At the ωB97X-D3(BJ) level, the exit-channel complex of the gas-phase RuH(O)F3 + BH3 → RuH2(O)F2 + BH2F ligand exchange (in the singlet electronic state) shows a F···B separation in the additional bonding contact between the reactants of 1.55 Å, a Mayer bond order (MBO) of the additional F–B bond linking the reactants of 0.61 and a total Hirshfeld charge of the reactant 1 fragment of 0.05 e.